According to RPBE, an intact In–O bond close to the Al2O3/In0.5Ga0.5As(001) interface with cation termination (0.5 Å into the amorphous Al2O3 from interface 1, the upper cation-terminated (001) face of In0.5Ga0.5As against Al2O3, total charge 0, reaction: among the atoms of In-O + H2, a step that breaks As-In, As-In, Ga-O, In-O and H-H and forms In-O, In-O, Ga-H and O-H) (remark: one path at one site in one model; a more direct path may be much lower; not checked against measurements) has an energy of the transition state with respect to the neutral site plus free H2 of 1.35 eV.